Within r2SCAN, intermetallic CrCoPt6 (P4mm, No. 99) (ε_biax = -1% in the (001) plane) is found to have a near-Fermi-level density of states (DOS, window half-width ≈ 0.4 eV) of 0.983 states/eV per atom, a maximum local spin moment of 3.234 Bohr magnetons, an E(ε) − E(0) of 3.181 meV atom⁻¹ and a half-trace of the in-plane stress tensor (compression negative) of -3.537 GPa. CdSnAs2 (cadmium tin arsenide) (Pmn2_1, No. 31) was studied in PBEsol, where its near-Fermi-level density of states (DOS, window half-width ≈ 0.4 eV) equals 0.110 states/eV per atom and its relative energy E_rel (reference: I-42d ordering) equals 42.89 meV atom⁻¹.